Na2MnSnS4 [P2/m, No. 10] by r2SCAN+rVV10 → bulk modulus B0 55 GPa
(112)-oriented ZnBeSi2N4 surface [I-4, No. 82] by r2SCAN meta-GGA (remark: may be polar) → surface energy 3.01 J m-2
Ti5NbC3 [C2/m, No. 12] by GGA-PBEsol → bulk modulus B0 205 GPa
Al2Te3 [Cc], (010) surface by r2SCAN+rVV10 (remark: perhaps lowered by a distortion) → surface energy 0.53 J m-2
SrBi3O6 [R-3, No. 148] by r2SCAN meta-GGA → maximum atomic magnetic moment μ_max 0.26 Bohr magnetons, magnetization 0.07 T, Fermi-level spin polarization magnitude 75 %, E(lowest non-FM order) − E(FM) 5 meV per magnetic atom
KGa3 [I-4m2, No. 119], element: K by r2SCAN, harmonic → softest optical mode frequency at the Γ point (r2SCAN, negative for an unstable mode) 64 1/cm, r2SCAN maximum zone-center phonon frequency without the nonanalytic correction 284 1/cm, lowest r2SCAN phonon frequency at zone-boundary points q = G/2 (negative if imaginary) 41 1/cm, largest-magnitude imaginary frequency in the r2SCAN phonon spectrum (shown as negative, 0 if none) 0 1/cm, max. phonon freq. (r2SCAN) 286 1/cm, ⟨ωph⟩ (r2SCAN) 130 1/cm
LuCu6In6 [Immm, No. 71] by r2SCAN meta-GGA → photon-energy span of the hyperbolic band 0.00 eV, metric chroma (C*) 3, CIE 1976 lightness (L*) 83, a* (CIE 1976 L*a*b*) -2, b* component in CIE L*a*b* color space -2, minimum plasma energy over polarizations 5.08 eV
K2Au7Cd12 [P-6, No. 174] by r2SCAN, harmonic → 1D u_rms(Au) at 298 K (r2SCAN) 0.140 Å
SiNCl [Pca2_1, No. 29] by r2SCAN meta-GGA → E_f -1.37 eV per atom
(201)-oriented Bi3SbSe6 surface [P2_1/m, No. 11] by r2SCAN+rVV10 → surface energy 0.35 J m-2
Tl2Ti2O5 [C2/m] by r2SCAN+rVV10 → net magnetization 0.00 Bohr magnetons per atom
orthorhombic SnS [Pnma, No. 62] by rev-vdW-DF2 → computed energy gap 0.82 eV [experiment: band gap 1.09 eV (300 K, indirect)]
La2Sn2O7 [Fd-3m, No. 227] by HSE06 hybrid DFT → computed minimum direct band gap 4.40 eV, computed electronic band gap Eg with SOC included 4.38 eV [experiment: band gap 4.5 eV (pyrochlore), band gap 4.3 eV (pyrochlore)]
CaNdYBeO5 [Pna2_1, No. 33] by a fit to the RPA's screening (on r2SCAN's bands) → screening parameter 1.45 Å⁻¹
scheelite ZrGeO4 by r2SCAN meta-GGA → largest principal value of the r2SCAN BTE lattice thermal conductivity tensor at room temperature 15.15 W/mK
Heusler MgNi2Sb by r2SCAN+rVV10 → bulk modulus B0 133 GPa
Ag2InAlO4 [P-3m1, No. 164] by PBEsol, with HSE06's band energies → ρ_acoustic/ρ_total for holes, to the nearest 5% 20 %, hole transport relaxation time τh 12 fs, μh along c (tetragonal, trigonal or hexagonal) 7 cm2/V·s, μp along the axis of maximum hole mobility, from full matrix elements 14 cm2/V·s, magnitude of the Seebeck coefficient at a hole concentration of 10¹⁸ cm⁻³ in that model 730 μV K⁻¹, hole DOS effective mass from the HSE06 band structure 12.55 m_0
Cd3TeS2 [Fdd2, No. 43] by strained cells' stresses (r2SCAN+rVV10) → P-wave modulus (AMSET input) 75 GPa
Pd3CdH [Pm-3m, No. 221] by r2SCAN meta-GGA → volume per atom 13.2 Å³ per atom
Fe2Sc2S5 [Cmc2_1, No. 36] by r2SCAN meta-GGA → maximum atomic magnetic moment μ_max 3.34 Bohr magnetons, magnetization 0.00 T, E(lowest non-FM order) − E(FM) -36 meV per magnetic atom
Rb2AuI4 [P4/mmm, No. 123] by HSE06 hybrid DFT → computed energy gap 0.87 eV
Li2SeO4 [R-3, No. 148] by DD-r2SCANH with spin-orbit coupling → computed energy gap 9.03 eV
ilmenite-type MgGeO3 [R-3], temperature: 300, grain: 20, mass of: Mg, mass: 65.4 by Boltzmann equation in r2SCAN, with Mg's mass set to 65.4 → mean phonon thermal conductivity κph for 20 nm grains at room temperature from the Boltzmann transport equation with r2SCAN force constants and an altered mass for one atomic species 4.82 W/mK
CaFe3O5 [Cmcm, No. 63] by r2SCAN+U → bulk modulus B0 170 GPa